Calculated properties

Calculations on an O atom (bonded to 2 Ga and 1 Zn at 1.82 to 2.00 Å) (the lower in coupling of 2 such) in amorphous oxide of Ga and Zn in the atomic ratio 5:1 (pristine structure from quench run 8) with r²SCAN (remark: such values missed their lab check; a learned potential made the glass) yield a quadrupole coupling C_Q of ¹⁷O of 5.30 MHz and a field-gradient asymmetry η of 0.54.
Calculations on an O atom (of a hydroxyl; neighbours Ga at 1.87 Å (which has 4 O), Zn at 2.28 Å (3 O), In at 2.41 Å (6 O); H at 0.973 Å; 0.97 Å from the defect) at interstitial H (charge -1; as a hydroxyl; nearest metals Zn at 2.2 Å, Ga at 2.2 Å, In at 2.7 Å, Zn at 2.8 Å and Ga at 3.1 Å) in amorphous In-Ga-Zn-O (In:Ga:Zn = 1:2:1) with LAK on r²SCAN geometries (remark: such values missed their lab check; a learned potential made the glass; metals trap two of the electrons, and in HSE06 such forms are almost never as stable as charge +1; the sign means little, as η is near 1) yield a quadrupole coupling C_Q of ¹⁷O of 6.06 MHz and a field-gradient asymmetry η of 0.94.
Calculations on an O atom (bonded to 3 Ga at 1.87 to 2.00 Å) in amorphous In-Ga oxide (In:Ga = 1:5) (defect-free, quenched sample 7) with HSE06 on r²SCAN geometries (remark: such values missed their lab check; a learned potential made the glass) yield a quadrupole coupling C_Q of ¹⁷O of 3.50 MHz.
With LAK on r²SCAN geometries, we obtain for an O atom (bonded to 4 Zn; 3.32 Å from the defect) at an O vacancy holding one H (charge +1; as H on metal; the missing O was bonded to 4 Zn; nearest metals Zn at 1.9 Å, Zn at 1.9 Å, Zn at 2.1 Å, Zn at 2.6 Å and Zn at 3.2 Å) in amorphous In-Zn oxide (In:Zn = 1:5) (remark: such values missed their lab check; a learned potential made the glass) a quadrupole coupling C_Q of ¹⁷O of -2.49 MHz.